* HfReSe3Te [Pm]: optB88-vdW (remark: doubtful: it includes the strain energy of another functional's geometry) E<sub>f</sub> -0.5 eV/atom
* monoclinic RuAsSe [P2<sub>1</sub>]: r²SCAN-L E<sub>f</sub> -0.5 eV/atom
* trigonal Au<sub>3</sub>Ag<sub>4</sub>Co<sub>2</sub>In<sub>3</sub> [P3m1]: DFT (PBEsol) E<sub>f</sub> 0.2 eV/atom
* tetragonal V<sub>8</sub>Nb [I4/mmm]: MACE-MPA-0 (machine-learned potential) E<sub>f</sub> 0.0 eV/atom
* tetragonal In<sub>7</sub>P<sub>5</sub>As<sub>2</sub> [I-4m2]: MS-PBEl (remark: doubtful: it includes the strain energy of another functional's geometry) E<sub>f</sub> -0.2 eV/atom
* rhombohedral InAlZnO<sub>4</sub> [R3m]: DFT-LDA E<sub>f</sub> -2.3 eV/atom
* trigonal Zn<sub>7</sub>HgSe<sub>7</sub>Te [P3m1]: hybrid DFT (HSE06) (remark: doubtful: it includes the strain energy of another functional's geometry) E<sub>f</sub> -0.7 eV/atom
* TlInCuCl2Br2 [Cmcm]: SG4 (remark: doubtful: it includes the strain energy of another functional's geometry) E<sub>f</sub> -0.6 eV/atom
* orthorhombic Y<sub>2</sub>NiO<sub>4</sub> [Cmce]: PBE+U E<sub>f</sub> -3.1 eV/atom
* Pt2Ga2Sn [P-3m1]: DFT (PBEsol) E<sub>f</sub> -0.5 eV/atom
* orthorhombic CaYCu<sub>2</sub>Ga [Imm2]: DFT-LDA (remark: doubtful: it includes the strain energy of another functional's geometry) E<sub>f</sub> -0.3 eV/atom
* triclinic Cu<sub>2</sub>CaGeS<sub>2</sub>Te<sub>2</sub> [P1]: SevenNet-l3i5 (machine-learned potential) E<sub>f</sub> -0.6 eV/atom
* Ga2SiSe [Aem2]: DFT (r2SCAN) E<sub>f</sub> -0.3 eV/atom
* rhombohedral Ag<sub>2</sub>Zn<sub>3</sub>Tl<sub>3</sub> [R32]: hybrid DFT (HSE06) E<sub>f</sub> 0.2 eV/atom
* W2TiMoTe8 [P3m1]: DFT-LDA (remark: doubtful: it includes the strain energy of another functional's geometry) E<sub>f</sub> -0.2 eV/atom
* tetragonal Zr<sub>2</sub>TaCu<sub>3</sub> [P4/mmm]: DFT (r2SCAN) (remark: doubtful: the cells may be in different spin or electronic states, so their differences needn't come from the stated change) E<sub>f</sub> 0.0 eV/atom
* hexagonal VO [P6<sub>3</sub>mc]: N12 E<sub>f</sub> -1.6 eV/atom [experimental value: VO (face-centred cubic, Fm-3m): formation enthalpy -431.8 kJ/mol, or -2.238 eV/atom (298 K)]
* monoclinic C<sub>2</sub>H<sub>5</sub>F<sub>6</sub>N<sub>2</sub>Bi [P2<sub>1</sub>/c]: DFT-LDA E<sub>f</sub> -1.1 eV/atom
* B2 NiGa: hybrid DFT (HSE06) (remark: doubtful: it includes the strain energy of another functional's geometry) E<sub>f</sub> -0.5 eV/atom [experimental value: formation enthalpy -91 kJ/mol (B2)]
* tetragonal NiO<sub>2</sub> [I4<sub>1</sub>/amd]: RPA@r²SCAN E<sub>f</sub> -0.5 eV/atom
* orthorhombic HfTiNi<sub>2</sub>Si<sub>2</sub> [Amm2]: DFT (PBEsol) E<sub>f</sub> -0.4 eV/atom
* rhombohedral HgCoS<sub>2</sub> [R-3m]: RPA@r²SCAN (remark: doubtful: it includes the strain energy of another functional's geometry) E<sub>f</sub> -0.3 eV/atom
* trigonal SrY<sub>2</sub>S<sub>3</sub> [P-3m1], started as P-3m1 (form 2): DFT (PBEsol) E<sub>f</sub> -2.1 eV/atom
* tetragonal Ti<sub>2</sub>Rh<sub>2</sub>In [P4/mbm]: vdW-DF-cx (remark: doubtful: it includes the strain energy of another functional's geometry) E<sub>f</sub> -0.6 eV/atom